BaAuZn2Pb [I4mm], on the lattice of BaAuZn2Ge / GGA-PBEsol / near-Fermi-level density of states (DOS, window half-width ≈ 0.2 eV): 0.372 states/eV per atom / G$_{H}$: 25.06 GPa / E$_{VRH}$: 69.62 GPa / c$_{11}$: 155.8 GPa / c$_{12}$: 59.74 GPa / c$_{13}$: 94.19 GPa
InGa$_{4}$P$_{3}$Bi$_{2}$ [R3m], same cell size and shape as InGa$_{4}$As$_{3}$Bi$_{2}$ / r²SCAN / near-Fermi-level density of states (DOS, window half-width ≈ 0.2 eV): 0.084 states/eV per atom
intermetallic TaMo$_{3}$Ni$_{2}$Co$_{2}$ [Fmm2], same cell size and shape as TaMo$_{3}$Rh$_{2}$Co$_{2}$ / r²SCAN / near-Fermi-level density of states (DOS, window half-width ≈ 0.2 eV): 0.809 states/eV per atom
hafnium palladium nickel silicide (HfPdNi$_{2}$Si$_{4}$) [Pm] / LDA (VWN) / near-Fermi-level density of states (DOS, window half-width ≈ 0.2 eV): 0.433 states/eV per atom
AsP [C2/m] / HSE / near-Fermi-level density of states (DOS, window half-width ≈ 0.2 eV): 0.060 states/eV per atom
intermetallic NiAg [Pmma] / optB88-vdW / near-Fermi-level density of states (DOS, window half-width ≈ 0.2 eV): 1.299 states/eV per atom / average electron speed at the Fermi level: 2.193 10⁵ m/s / spin polarization near E$_{F}$: -45.23 % / maximum local spin moment: 0.226 μB
intermetallic Nb$_{2}$Mo$_{5}$ [I4/mmm] / r²SCAN / near-Fermi-level density of states (DOS, window half-width ≈ 0.2 eV): 0.508 states/eV per atom
intermetallic Cu$_{6}$Sn [R$\bar{3}$m], same cell size and shape as Cu$_{6}$Ge / GGA-PBEsol / near-Fermi-level density of states (DOS, window half-width ≈ 0.2 eV): 0.277 states/eV per atom
tin selenide (Sn$_{4}$Se$_{5}$) [I4/m] / SCAN+rVV10 / near-Fermi-level density of states (DOS, window half-width ≈ 0.2 eV): 0.470 states/eV per atom
sodium iridium bromide (Na$_{2}$IrBr$_{6}$) [Fm$\bar{3}$m] / DFT-LDA / near-Fermi-level density of states (DOS, window half-width ≈ 0.2 eV): 0.777 states/eV per atom
intermetallic LaIr$_{2}$Zn$_{2}$ [I4/mmm] / LDA (VWN) / near-Fermi-level density of states (DOS, window half-width ≈ 0.2 eV): 0.441 states/eV per atom
intermetallic Co$_{3}$Ag$_{4}$Cu [P2/m], +1.5% biaxial strain parallel to (001) / GGA-PBEsol / near-Fermi-level density of states (DOS, window half-width ≈ 0.2 eV): 0.934 states/eV per atom / spin polarization near E$_{F}$: -64.26 % / maximum local spin moment: 1.776 μB / energy difference ΔE with respect to the unstrained lattice: 4.849 meV atom⁻¹ / average in-plane normal stress (+ tensile, − compressive): 3.557 GPa
Rh4CuAl5 [P4/mmm], -1.2% biaxial strain in the (001) plane / HSE (remark: doubtful) / near-Fermi-level density of states (DOS, window half-width ≈ 0.2 eV): 0.149 states/eV per atom
SrIr2P2 [I4/mmm], -1.5% uniaxial strain along [110] / rSCAN / near-Fermi-level density of states (DOS, window half-width ≈ 0.2 eV): 0.380 states/eV per atom
yttrium tantalum germanide (YTaGe) [I4/mmm] / WC / near-Fermi-level density of states (DOS, window half-width ≈ 0.2 eV): 1.022 states/eV per atom
Zr$_{2}$S$_{3}$Se [Fmm2] / r2SCAN+D3(BJ) / near-Fermi-level density of states (DOS, window half-width ≈ 0.2 eV): 0.353 states/eV per atom / G$_{H}$: 29.04 GPa / E$_{VRH}$: 79.58 GPa / Poisson's ratio (Hill): 0.370 / polycrystalline longitudinal sound velocity: 5.158 km/s / transverse sound velocity v$_{t}$ of the polycrystalline aggregate: 2.343 km/s